compound; symmetry; method; result
Ca6Si6O17(OH)2; P-1; DFT (r2SCAN); "mn* at 3° to the bc-plane normal 0.51 m_0; effective electron mass along a direction 3° from [010] 0.53 m_0; electron effective mass along a direction 5° from the reciprocal axis c* 0.55 m_0"
Ba4GaON3; Pbca; DFT (r2SCAN); "electron effective mass me* along the a direction 0.80 m_0; b-axis electron effective mass 0.92 m_0; effective mass of electrons along the crystallographic c axis 0.97 m_0"
Sr2ZrGeS5; Cmc2_1; DFT (r2SCAN); "electron effective mass me* along the a direction 0.29 m_0; effective mass of electrons along the crystallographic c axis 2.0 m_0; b-axis electron effective mass 16 m_0"
β-mercuric iodate; -; r2SCAN+rVV10; "b-axis electron effective mass 1.2 m_0; electron effective mass along a direction 3° from the reciprocal axis c* 2.0 m_0; conduction-band effective mass at 3° from the a axis 6.1 m_0"
KZnInCl4; P2_1/m; r2SCAN+rVV10; "electron effective mass along [10−1] 0.49 m_0; effective electron mass at 18° to the [101] direction 0.88 m_0; b-axis electron effective mass 1.1 m_0"
CeCoCr2O8; Cm; r2SCAN+U; "conduction-band effective mass at 8° from the a axis 4.0 m_0; b-axis electron effective mass 4.2 m_0; electron effective mass along a direction 8° from the reciprocal axis c* 24 m_0"
SrAuSbTe3; P2_1/m; r2SCAN+rVV10; "b-axis electron effective mass 0.12 m_0; mn* at 4° to the bc-plane normal 0.44 m_0; me* (4° from [001]) 2.5 m_0"
apatite-type Pb5V3O12F; -; DFT (r2SCAN); "effective mass of electrons in the (001) plane 4.3 m_0; effective mass of electrons along the crystallographic c axis 3.3 m_0"
BaLaAgTe2S; Cmcm; r2SCAN+rVV10; "electron effective mass me* along the a direction 0.39 m_0; b-axis electron effective mass 0.63 m_0; effective mass of electrons along the crystallographic c axis 0.87 m_0"
V3O4F2; P1; r2SCAN+U; "effective electron mass at 20° to the [1−10] direction 1.2 m_0; effective electron mass at 7° to the [01−1] direction 5.1 m_0; effective electron mass at 19° to the [111] direction 17 m_0"
C15H17N3O5; P2_1; r2SCAN+rVV10; "me* (3° from [001]) 9.8 m_0; b-axis electron effective mass 13 m_0"
Tl3CeBi2S6; C2/m; r2SCAN+rVV10; "effective electron mass at 6° to the [10−1] direction 0.17 m_0; b-axis electron effective mass 0.39 m_0; effective electron mass at 11° to the [101] direction 0.42 m_0"